First-principles data

## [1-100](11-23) STGB of hcp Ru
RPBE results
remark: the same calculation in r2SCAN missed its lab check
grain boundary formation energy: 1.728 J m⁻²

## YAG (Y3Al5O12) (Ia-3d), P on O's site
DD-RSH-CAM results
remark: a further charge may be stable; this method missed its lab check
highest stable charge q: 5 e
lower limit of the stable charge states: -1 e

## amorphous SiO2 with 4.1 OH per nm², reaction [C11H19O2]* + Mo(CO)6 → [C11H19O2]Mo(CO)5* + CO at a full inhibitor layer of 2,2,6,6-tetramethyl-3,5-heptanedione (enol) (bound by Hthd + OH* → C11H19O2* + H2O; 1.4 per nm²), 1.45 nm² cell
HSE06-D3(BJ)//r2SCAN+rVV10 results
remark: not checked against measurements; an unconfirmed saddle; one patch of a glass that a learned potential made; the reference layer relaxed to a lower form; the slab has a lower form
apparent activation energy relative to the separated reactants: 1.52 eV
E_a from the adsorbed state: 2.11 eV

## W-doped Ir Σ5 (310)[001] symmetric tilt grain boundary (fcc), one segregated atom for every 0.94 nm² of boundary
RPBE results
remark: the same calculation in r2SCAN missed its lab check
segregation energy at the preferred site with respect to the substitutional position in bulk Ir (negative = exothermic): -0.29 eV

## atomic F adsorbed on bare Si(100), with buckled dimers (p(2×2)), coverage 0.85 per nm²
r2SCAN+rVV10 results
shortest adsorbate–surface F–Si distance: 1.61 angstrom

## aqueous cleavage of the Al-O bond of Al(OH)2(H2O)-OSi(OH)3 (a cluster model of a silicate of Al) by HO2⁻ (keeping its O-O bond), 3 extra explicit H2O, [etchant] = 1 M, incoming ligand coordinates to the metal first
PBE0-D3(BJ)/SMD//B3LYP-D4 results
remark: this method missed its lab check; the metal has fewer neighbors than in many solids, so may react far more easily than its film; the metal may hold too few waters; ωB97M-V's barriers on metals are below measured ones; forms with a further bridge, which can be much lower, were left out
activation free energy at 25 °C (largest rise from the reactants or any earlier minimum): 68.1 kJ/mol
log10 of the pseudo-first-order Eyring rate constant per bond in s⁻¹ at 25 °C and 1 mol/L etchant: 0.9

## the gas-phase dissociative electron attachment e⁻ + TaCl(OMe) → TaCl + OCH3⁻
B2GP-PLYP-D3(BJ)//ωB97X-D3(BJ) results
remark: not checked against measurements; a ground state's spin is unsure; spin-contaminated
thermodynamic threshold (T = 0 K): 4.08 eV

## tungsten disilicide (No. 139), F(i) center
r²SCAN results
relaxation volume in a 225-site supercell: 17.1 Å³
shortest defect–Si distance: 1.57 angstrom
Bader charge on the F point-defect atom: -0.99 e

## β-Si3N4(0001) with 6.0 surface NH2 and 6.0 surface NH species per square nanometre, reaction N-H* + ZrCl4 → N-ZrCl3* + HCl (first ligand exchange), 1.50 nm² simulation cell
transition-state theory on HSE06-D3(BJ)//r2SCAN+rVV10 results
remark: r2SCAN+rVV10 missed its lab check on barriers; a higher saddle may lie on the way; other bonds change too; the products lie above the transition state
log₁₀ of the first-order rate constant for reaction from the adsorbed state, in s⁻¹, at 100 °C: -1.3
log₁₀ of the first-order rate constant for reaction from the adsorbed state, in s⁻¹, at 200 °C: 1.8
log₁₀ of the first-order rate constant for reaction from the adsorbed state, in s⁻¹, at 300 °C: 3.8
log₁₀ of the first-order rate constant for reaction from the adsorbed state, in s⁻¹, at 400 °C: 5.2

## an isolated pair of neutral Mg and Fe atoms, lowest electronic state found, head-on collision, by centre-of-mass energy
scalar-relativistic r2SCAN results
remark: not checked against measurements
r_min(E = 1 eV): 1.893 angstrom
r_min(E = 3 eV): 1.701 angstrom
r_min(E = 10 eV): 1.405 angstrom
r_min(E = 30 eV): 1.137 angstrom
r_min(E = 100 eV): 0.877 angstrom
r_min(E = 300 eV): 0.638 angstrom

## clean molybdenum (110) surface, reaction [C4H9S]* + MoCl5 → Cl* + [C4H9S]MoCl4* at a full inhibitor layer of butanethiol (bound by BuSH → C4H9S* + ½ H2; 5.9 per nm²), less one molecule per cell,, 1.54 nm² periodic slab model
optB88-vdW//r2SCAN+rVV10 results
remark: not checked against measurements; other bonds change too
ΔE, separated reactants → adsorbed products: -4.29 eV

## bare W(110), reaction AlCl3 → AlCl2* + Cl*, 1.13 nm² cell
optB88-vdW//r2SCAN+rVV10 results
remark: not checked against measurements
reaction energy from the separated reactants to the adsorbed products, with the surface annealed: -2.68 eV

## LuNi (No. 62), structure optimized with r2SCAN, axes chosen so that a > c > b
LAK + Boltzmann transport with a constant mean free path results
remark: not checked against measurements
transverse orbital magnetoresistance ratio averaged over three axes for field times mean free path of 100 T nm: 1.0 %
transverse orbital magnetoresistance ratio averaged over three axes for field times mean free path of 1000 T nm: 31 %
three-axis-averaged longitudinal orbital magnetoresistance at Bλ = 100 T·nm: 0.64 %
three-axis-averaged longitudinal orbital magnetoresistance at Bλ = 1000 T·nm: 17 %

## amorphous In-Ga-Zn-O (In:Ga:Zn = 1:2:1), In atom (neighbours O at 2.11, 2.15, 2.19, 2.23, 2.25 and 2.49 Å; nearest metal Ga at 3.20 Å; 4.5 Å from the defect) at an O vacancy holding one H (charge 0; as H on metal; the missing O was bonded to 1 In, 1 Ga and 1 Zn; nearest metals Ga at 1.8 Å, In at 2.1 Å, Zn at 2.5 Å, Ga at 2.9 Å and Zn at 3.1 Å)
r²SCAN results
remark: not checked against measurements; a learned potential made the glass; it may ionize in a larger cell; this method's Ga and In couplings were 30 to 70% too small in two measured radicals; the isotropic part lacks core polarization; this form is never the stable one in HSE06
isotropic part of the ¹¹⁵In hyperfine tensor: 244 MHz
smallest-magnitude principal value of the ¹¹⁵In hyperfine tensor: 241 MHz
principal ¹¹⁵In hyperfine coupling constant of intermediate magnitude: 241 MHz
largest-magnitude principal value of the ¹¹⁵In hyperfine tensor: 252 MHz

## amorphous In-Ga-Zn-O (In:Ga:Zn = 2:1:1), Zn atom (bonded to 4 O at 1.89 to 2.13 Å), quenched structure 2, no defects
HSE06 on r2SCAN geometries results
remark: such values missed their lab check; a learned potential made the glass
⁶⁷Zn quadrupolar coupling constant C_Q: 29.8 MHz

## RuF(OH)4(H2O)²⁻ (aq), octahedral, S = 1/2
B3LYP-D4/C-PCM with no outer waters results
internuclear distance of the Ru–F bond: 2.071 angstrom
d_min(Ru–OH): 2.012 angstrom
longest Ru–OH bond length: 2.059 angstrom
Ru–OH₂ distance: 2.210 angstrom